Calculations on the (010) surface of Ta4CN (space group C2/m) (4.6 Å film) with r2SCAN yield a work function φ of 3.62 eV. Calculations on TaPtCuZn(110) (space group F-43m) (4.3 Å film) with PBEsol yield a work function φ of 4.77 eV. Calculations on Sc3BiTe2(110) (space group I4/mmm) (8.8 Å film) with TM yield a work function φ of 3.38 eV. With HISS, we obtain for the (100) surface of Au3Ag5 (space group I-4m2) (8.1 Å film) a work function φ of 4.20 eV. With HSE06, we obtain for a sheet of SnMoSe3Te (space group Pm) (2 layers) (remark: doubtful) a work function φ of 5.64 eV. Calculations on a (101)-oriented film of PtAl4Ge (about 14 Å thick (on the ordered crystal's own axes), with Ga for the outermost Al) with r2SCAN yield a work function φ of 4.17 eV. Calculations on the (100) surface of Cu4Zn4Al (space group I4/mmm) (7.8 Å film) with MS-PBEl yield a work function φ of 4.12 eV. Calculations on the (110) surface of MgIrRhAl (space group F-43m) (8.5 Å film) with vdW-DF2 yield a work function φ of 4.73 eV. With SOGGA, we obtain for Co2CuAl3(110) (space group P4/mmm) (4.0 Å film) a work function φ of 4.71 eV. With PBEsol, we obtain for CaIn3Bi2(001) (space group C2/c) (4.5 Å film) a work function φ of 4.31 eV. With HSEsol, we obtain for CaRhBi(110) (space group Pnma) (7.9 Å film) a work function φ of 3.57 eV. With PBEsol, we obtain for Y2PdGa(110) (space group P4/mmm) (9.9 Å film) a work function φ of 3.46 eV.